Calculated properties

optB88-vdW//rev-vdW-DF2 run on decomposition of surface-bound N2H4 to surface-bound NH2NH and H on Mo(321) with 3.0 coadsorbed (CH3)3CN per nm², in-plane cell area 1.67 nm² (remark: the same calculation in rev-vdW-DF2 missed its lab check on clean surfaces' barriers; the layer has a lower arrangement that the search missed; the search may have missed a lower arrangement of the layer) finished: transition-state energy relative to the adsorbed reactant = 0.62 eV